| compound | symmetry | case | theory | remark | volume difference from the pure host crystal per iron atom [Å³] |
|---|---|---|---|---|---|
| GaN | P63mc | ordered alloy with Fe on 1 of 8 Ga sites, wurtzite structure, neutral Ga7FeN8 cell of symmetry P3m1 | r2SCAN | good to about 1 Å³ | 0.8 |